Computed values

ordered CdS0.75Te0.25 [Pmm2] by DFT-r2SCAN → mean atomic volume 28 Å3/atom
GeSb2Se4 [R3m] by DFT (LDA) → min. optical phonon freq. at Γ (imag. as negative) 47.25 cm^-1
Co2Hf3Ge3(001) surface [Cmcm], 19.7 Å thick film by DFT-PBE → E_vac − EF 4.4 eV
Sn4Ni3(110) surface [C2/m], 11.6 Å thick film by optB88-vdW → electronic DOS in a window of about ±0.2 eV centered on the Fermi energy 0.645 states/eV per atom
WNb3 [Fm-3m] by AM05 → mean atomic volume 17 Å3/atom
ordered W0.25Mo0.75Te2 [Pmm2], neutral vacant tellurium site (site 2 of 4), 24-atom supercell, referenced to the pure elements by PET-OMat-S (machine-learned potential) (remark: doubtful: it includes the strain energy of another functional's geometry) → formation energy E_f 2.7 eV
ordered YSc0.5Ga0.5N2 [Cm] by MACE-MPA-0 (machine-learned potential) → mean atomic volume 13 Å3/atom
PdPtGeSi [Pmn21] by DFT-PBEsol → Pd–neighbour distance averaged over the 10 closest atoms 2.693 Å
TaGeC2 [P63mc], (10-10) surface, 5.6 Å film by PET-OMAD-S (machine-learned potential) → specific surface energy 1.7 J m-2
Al2Co [I4/mmm] by DFT-PBE → compression modulus 142 GPa
IrPtSi2 [P21/m], (010) surface, 7.1 Å film by DFT-PBEsol → average nearest-neighbor distance 2.342 Å, separation of the film's two opposite outermost atomic planes 5.317 Å, min. internuclear distance 2.299 Å
SrSi2(11-20) surface [R-3m], 5.8 Å thick film by r2SCAN+D3(BJ) → electron affinity χ 1.9 eV